Calculated properties

When W2Sb3 (C2/m) is calculated with PET-MAD-S 1.6 (machine-learned potential), the cell volume per atom is 21.4 A^3/atom.
When CrRh₅ (Cmmm) is calculated with SevenNet-l3i5 (machine-learned potential), the VRH shear modulus G is 100.8 GPa, the Hill-averaged Young's modulus is 267.9 GPa, the Hill-averaged Poisson ratio is 0.328, the v_L (polycrystal) is 5.918 km/s, the polycrystalline shear wave velocity is 2.991 km/s and the elastic Debye temperature θ_D is 415.1 K.
We ran WC on a (10-11) film of MgZr₂ (about 14 Å thick) and found that its D(E) averaged from about 0.2 eV below to about 0.2 eV above E_F is 0.910 states/eV per atom.
We ran HSE on Zr substituting for Ti (site 1 of 2) in Ti4BiN2S (P-6m2) (1 in 16) and found that its substitutional energy is 0.03 eV.
When Ni₄Pd₅ (Immm) is calculated with r²SCAN, the magnetic moment per atom is 0.59 μB per atom.
When the (1 1 0) facet of As₄Ba₃In₂ (C2/m) (12.5 Å film) is calculated with GGA-PBEsol, the γ_surf is 0.49 J m-2.
We ran MACE-MPA-0 (machine-learned potential) on BaO₄Sn₃ (P6̄2c) and found that its VRH shear modulus G is 18.64 GPa, its Hill-averaged Young's modulus is 48.44 GPa, its elastic constant C11 is 51.60 GPa, its elastic constant C12 is 34.74 GPa, its elastic constant C13 is 21.97 GPa and its elastic constant C33 is 111.2 GPa.
When the (0 1 0) facet of LaO₄Y (Cm) (4.0 Å film) is calculated with HISS, the electron affinity is 0.91 eV.
When Pd₂Zn₅ (P4/mbm) is calculated with OFR2 (remark: doubtful: it includes the strain energy of another functional's geometry), the formation energy is -0.31 eV atom⁻¹.
When a Lu atom occupying a Ta lattice site in MoNTa (P4/nmm) (1 in 8) is calculated with r²SCAN, the substitutional energy is -1.16 eV.
We ran r²SCAN on a (101) film of NbRh (about 11 Å thick, with V for the outermost Nb) and found that its magnetic moment per atom is 0.40 μB per atom.
We ran r²SCAN on the (101̄0) facet of Ge₂In₃RuY₃ (P6̄2m) (18.8 Å film) and found that its mean nearest-neighbor separation is 2.843 Å, its extent of the slab's atomic coordinates along the surface normal is 17.40 Å and its min. internuclear distance is 2.771 Å.
When the (1 0 0) facet of Ba₅SSe₄ (Immm) (6.9 Å film) is calculated with GGA-PBEsol, the calculated E_gap is 1.08 eV.
We ran rev-vdW-DF2 on Al₇Zn₂ (P3̄1m) (remark: doubtful) and found that its D(E) averaged from about 0.4 eV below to about 0.4 eV above E_F is 0.334 states/eV per atom.
When a neutral Nb-site vacancy (site 5 of 5) in InNb₁₂Pd₃ (Pmmm) (32-atom cell, from the pure elements) is calculated with GGA-PBEsol, the defect formation enthalpy ΔH_f is 2.39 eV.
When a Br atom occupying a Te lattice site (site 2 of 2) in Pt₃SSe₃Te₂ (Cm) (1 in 12) is calculated with HSE06+D3(BJ), the D(E) averaged from about 0.4 eV below to about 0.4 eV above E_F is 0.230 states/eV per atom.
When the (0 1 0) facet of Cu₅IrZr₆ (Cmmm) (6.8 Å film) is calculated with HSE (remark: doubtful: it includes the strain energy of another functional's geometry), the γ_surf is 1.80 J m-2.
When Sb substituting for Se (3-fold site) in As2SSe2 (C2/m) (1 in 12) is calculated with r²SCAN+D3(BJ), the a-axis lattice constant is 13.82 Å, the b is 3.664 Å, the cell length c is 9.461 Å, the doped-site bond distance d_avg, averaged over the 3 nearest neighbours is 2.726 Å and the ΔV_atom/V_atom is 0.690 %.
We ran OFR2 on a neutral Zr-site vacancy (site 3 of 3) in C₄NZr₅ (Immm) (30-atom cell) and found that its D(E) averaged from about 0.4 eV below to about 0.4 eV above E_F is 0.226 states/eV per atom.
We ran DD-r²SCANH on CaFH₂Rb (P4/mmm) and found that its calculated largest gap near E_F is 5.962 eV and its calculated electronic gap between occupied and empty levels is 5.962 eV.
We ran rMS-RPBEl on Sc₃Sn (Pm3̄m) and found that its D(E) averaged from about 0.4 eV below to about 0.4 eV above E_F is 1.574 states/eV per atom.
We ran r²SCAN+SOC on the (11-20) surface of ThCu2P2 (P-3m1) (7.9 Å film) (remark: doubtful: it includes the strain energy of another functional's geometry) and found that its γ_surf is 1.13 J m-2.
When an Al atom occupying a Si lattice site in Ni₆S₂Si (I4mm) (1 in 4) is calculated with r²SCAN, the D(E) averaged from about 0.4 eV below to about 0.4 eV above E_F is 0.600 states/eV per atom.
We ran MACE-MPA-0 (machine-learned potential) on neutral antisite Te on the Sn sublattice in La₄PSnTe₂ (P2/m) (32-atom cell, from the pure elements) and found that its defect formation enthalpy ΔH_f is -1.89 eV.
We ran MS-PBEl on a neutral Hf-site vacancy (8-fold site) in Hf₅Pt₃ (P6₃/mcm) (32-atom cell) and found that its D(E) averaged from about 0.4 eV below to about 0.4 eV above E_F is 0.822 states/eV per atom.
When a Sn atom occupying a Bi lattice site (site 2 of 2) in Bi₂O₆SrZr (R3) (1 in 8) is calculated with N12, the total magnetization of the cell is 0.999 Bohr magnetons and the maximum site-projected spin moment is 0.276 Bohr magnetons.
We ran GGA-PBEsol on the (010) surface of Ba2N2At (C2/c) (8.8 Å film) and found that its calculated E_gap is 0.27 eV.
We ran MS2 on GaIn₃Mg₁₂Zn₂ (P6̄) and found that its D(E) averaged from about 0.4 eV below to about 0.4 eV above E_F is 0.389 states/eV per atom.
We ran rVV10 on a sheet of Se₄TeV (C2/m) (1 layer) and found that its D(E) averaged from about 0.2 eV below to about 0.2 eV above E_F is 0.349 states/eV per atom, its spin polarization near the Fermi level is 74.82 % and its maximum site-projected spin moment is 1.296 Bohr magnetons.
When BaZnBiSb (I4/mmm) is calculated with GGA-PBEsol, the D(E) averaged from about 0.2 eV below to about 0.2 eV above E_F is 0.196 states/eV per atom, the VRH shear modulus G is 23.25 GPa, the Hill-averaged Young's modulus is 58.41 GPa, the elastic constant C11 is 77.95 GPa, the elastic constant C12 is 35.61 GPa and the elastic constant C13 is 24.91 GPa.
We ran r²SCAN on neutral antisite Cu on the Al sublattice in copper(II) aluminate spinel (28-atom cell, from the pure elements) and found that its defect formation enthalpy ΔH_f is 6.54 eV.
When LaN₂OTa (Pbcm) is calculated with r²SCAN, the a-axis lattice constant is 5.694 Å, the b is 5.665 Å and the cell length c is 8.179 Å.